Crystal	Symmetry	System	Method	Formation energy [eV/atom]	experimental value
Cs3RuO2 (cesium ruthenium oxide)	P42/mnm	-	r2SCANh	-0.94	-
Co2Ni4Ge3	Pnma	-	r²SCAN	-0.18	-
Y6CrGe (yttrium chromium germanide)	Pm	-	r²SCAN	-0.15	-
Zr3Fe2CoSn3 intermetallic	P-62m	-	r²SCAN	-0.32	-
LaScC2	C2/m	-	r2SCAN+rVV10	-0.38	-
Ir4B (iridium boride)	Pmmn	-	r²SCAN	-0.05	-
HfFeSi3 (hafnium iron silicide)	Cmmm	-	r²SCAN	-0.35	-
Mn3IrBe intermetallic	P4mm	-	r²SCAN	0.41	-
P4S10	P63mc	-	r2SCAN+rVV10	-0.19	P4S10 (P-1): formation enthalpy -364 kJ/mol (298 K)
hcp Re	P63/mmc	-	r²SCAN	0.00	-
ZnHfRuO6 (zinc hafnium ruthenium oxide)	P21/c	-	r²SCAN	-1.93	-
Nb2VCrAs4 (niobium vanadium chromium arsenide)	P2/m	-	r²SCAN	-0.60	-
LaCu5Si (lanthanum copper silicide)	Cm	no spin	r²SCAN	-0.26	-
Ni3ZnAs2 (nickel zinc arsenide)	P6/mmm	-	r²SCAN	-0.17	-
TeS2	P31	no spin	r2SCAN+rVV10	0.07	-
SiSe3	P21	-	r2SCAN+rVV10	-0.34	-
Ir5Bi intermetallic	P-1	-	r²SCAN	0.04	-
Zr2WO7 (zirconium tungsten oxide)	Pc	-	r2SCAN+rVV10	-3.18	-
AlSiO2(BO3)	Pca21	-	r2SCAN+rVV10	-2.97	-
LaTiAs2 (lanthanum titanium arsenide)	P2/m	-	r2SCAN+rVV10	-1.34	-
CeV3O9	P21/m	-	r²SCAN	-2.77	-
Ti5Te6 (titanium telluride)	C2/m	-	r2SCAN+rVV10	-0.82	-
FeTiSnO6 (iron titanium tin oxide)	P2	-	r2SCAN+U+rVV10	-2.17	-
perovskite GdScO3	-	-	r²SCAN	-3.81	-
Ru3P4 (ruthenium phosphide)	P21/m	-	r2SCAN+rVV10	-0.53	-
SrLa2MnO6 (strontium lanthanum manganese oxide)	P21/c	-	r2SCAN+U	-3.12	-
YGa3Ge (yttrium gallium germanide)	P63mc	-	r²SCAN	-0.45	-
Cr2GeO5	P-1	-	r²SCAN	-2.20	-
BeNiHfS4 (beryllium nickel hafnium sulfide)	Pnma	no spin	r2SCAN+rVV10	-1.09	-
ScIrSi (scandium iridium silicide)	Pnma	-	r²SCAN	-1.23	-
Ba2Zn4Mn2As2Te5	I-4m2	-	r2SCAN+rVV10	-0.82	-
FePd2Cu intermetallic	P4/mmm	-	r²SCAN	-0.14	-